DFT results

Within r2SCAN on HSE06 geometries, a vacant gallium site in wurtzite gallium nitride (charge 0, spin 3/2, about C3v symmetry, nucleus: Ga with 4 N at 1.92 to 1.95 Å, 1.92 Å from the atom with the most spin, mean of 3 alike) is found to have a quadrupole coupling eQVzz/h of ⁶⁹Ga of -6.99 MHz and a net spin on the atom (in its Voronoi cell) of -0.004 electrons.